Computed values

LAK on r2SCAN geometries run on amorphous InGaZnO4, O atom (bonded to 1 In and 2 Zn at 1.89 to 2.03 Å), defect-free, quenched sample 4 (remark: such values missed their lab check; a learned potential made the glass) finished: ¹⁷O quadrupole coupling C_Q (eQV_zz/h) = 4.96 MHz